DFT results

Fe2Co3Pt (space group Cmmm), -1% biaxial strain in the (001) plane / PBE / longest center-to-vertex distance in the Co coordination polyhedron: 2.998 Å / lattice strain Δd/d0 of the (001) planes: 1.469 %
GaS, 2D sheet, uniaxial ΔL/L0 = +1.5% along the in-plane direction orthogonal to a shortest lattice vector / PBE / ionization potential (IP): 6.24 eV
hexagonal HfTe2 (space group P63/mmc, hexagonal) / LDA / DOS within ~0.2 eV of EF: 0.343 states/eV per atom / energy difference ΔE with respect to the octahedral 1T phase: 145.7 meV per atom
WMo2ReS8 (space group P3m1), +3% shear strain between [1-100] and [11-20] / GFN1-xTB (tight binding) / DOS within ~0.4 eV of EF: 0.285 states/eV per atom
tetragonal NbTaCo2 (space group P4/mmm, tetragonal) / PBE / mean magnitude of the group velocity on the Fermi surface: 3.144 10⁵ m/s / largest on-site spin moment: 1.429 μB / Drude plasma energy ħω_p averaged over directions: 4.426 eV / Drude ħω_p (ab-plane component): 4.474 eV / ωp ∥ c: 4.328 eV / bulk resistivity × MFP, directional mean: 12.35 10⁻¹⁶ Ω m²
Na2VTeO6 (space group R3) / PBE+U / formation energy: -2.08 eV per atom
orthorhombic W3MoSe8 (space group Pmm2, orthorhombic), +1.2% [010] uniaxial strain / PBE+D3(BJ) / harmonic average of the effective mass of holes over crystal directions: 0.919 m0 / energy relative to the unstrained structure: 0.541 meV per atom / stress along the uniaxial loading direction (positive for tension): 0.705 GPa
cubic BaTiO3 (space group Pm-3m), +1.6% biaxial strain in the (001) plane, other dimensions held / HSE06 / calculated E_gap: 2.96 eV [experiment: unstrained BaTiO3 (Pm-3m): band gap = 3.41 eV (thermal gap from high-temperature equilibrium conductivity (above 600 C), conductivity minimum vs PO2)]
wurtzite AlN (space group P63mc, hexagonal), +1.6% [0001] uniaxial strain / PBE / mean ε_trans: -0.298 %
1T-NiTe2 (space group P-3m1, trigonal) / LDA / DOS within ~0.2 eV of EF: 0.527 states/eV per atom / mean magnitude of the group velocity on the Fermi surface: 6.304 10⁵ m/s
tetragonal YAlO3 (space group I4/mcm, tetragonal) / PBE (remark: doubtful: it includes the strain energy of another functional's geometry) / total-energy difference E − E_R-3c: 21.50 meV per atom
ZrSeTe, 2D sheet / PBEsol (remark: doubtful) / work function φ: 4.97 eV